Task: estimate the DFT-r2SCAN result for Mg on the La site (MgLa) in C-type La₂O₃ (on the 8a site with 6 O neighbours at a mean 2.45 Å).
Answer: nearest-neighbour distance dNN of Mg (neighbour: O), charge +2 2.00 angstrom, magnesium displacement from the lattice site in the +2 charge state 0.62 angstrom, nearest-neighbour distance dNN of Mg (neighbour: O), charge +1 2.06 angstrom, magnesium displacement from the lattice site in the +1 charge state 0.52 angstrom, nearest-neighbour distance dNN of Mg (neighbour: O), charge -1 2.11 angstrom and magnesium displacement from the lattice site in the -1 charge state 0.34 angstrom